DFT results

1. K3NaPu2O9 [P-3m1, No. 164]: HSE06 calculated min. direct gap 2.84 eV
2. CsPdH3 [P63/mmc]: r²SCAN mean Bader charge on cesium atoms 0.78 e, mean Bader charge on palladium atoms 0.04 e, mean Bader charge on hydrogen atoms -0.28 e
3. Ti2CoPdCu2Al2 [P-4m2, No. 115]: r²SCAN largest magnetic moment from the spin density integrated over an atomic sphere 1.44 μB
4. Na4PmTb3S8 [R-3m, No. 166]: r²SCAN valence-band separation Ev1 − Ev2 0.00 eV
5. Sc4MgFe [F-43m, No. 216]: r²SCAN average volume per atom 22.0 Å³/atom
6. C3H4CuN3S [P21/c]: r²SCAN+rVV10 pressure derivative of the band gap -9.4 meV/GPa, calculated band gap volume deformation potential 0.22 eV, calculated direct band gap deformation potential ∂Eg,dir/∂ln V 0.30 eV, inverse volume compressibility 23.5 GPa
7. Co2Ni4Cu [R-3m, No. 166]: r²SCAN interband contribution to ε2 at 0.5 eV 68, interband contribution to ε2 at 0.75 eV 44, interband contribution to ε2 at 1 eV 31, interband contribution to ε2 at 1.25 eV 30, interband contribution to ε2 at 1.5 eV 26, interband contribution to ε2 at 2 eV 19
8. LiRa2AtO6 [Fm-3m, No. 225]: r²SCAN average volume per atom 15.4 Å³/atom
9. ZnNiP2O7 [P21/c, No. 14]: r²SCAN+U per-atom electron population of the occupied Zn(3d) states 10, Zn 3d-band center vs. VBM (occupied states) -4.04 eV, per-atom electron population of the occupied Ni(3d) states 8.2, Ni 3d-band center vs. VBM (occupied states) -2.33 eV, per-atom electron population of the occupied P(3p) states 1.1, P 3p-band center vs. VBM (occupied states) -5.74 eV
10. YAgSnTe3 [P21/m]: r²SCAN+rVV10 calculated E_gap 1.00 eV
11. YMg5Au2 [Immm, No. 71]: r²SCAN ρλ figure of merit along the worst transport axis 12.6 ×10⁻¹⁶ Ω m²
12. CuInHfS3 [Cmcm, No. 63]: HSE06 calculated E_gap 1.47 eV